First-principles data

crystal, space group, theory, remark, result
Ca₃Ta₄Nb₂O₁₂, Pmm2, r2SCAN, with spin-orbit coupling, energy above competing phases 31 meV/atom
AlSi8S, P-3m1, HSE06+D3, -, energy above competing phases 25 meV/atom
AsTe₂, P3̄m1, r2SCAN+rVV10, with spin-orbit coupling, energy above competing phases 31 meV/atom
Pb4Hf3TiO12, R3, r2SCAN, with spin-orbit coupling, energy above competing phases 36 meV/atom
Co3Mn10N13, C2/m, r2SCAN, -, energy above competing phases 50 meV/atom; cohesive energy 4.58 eV/atom; states at Fermi level 0.28 per eV per atom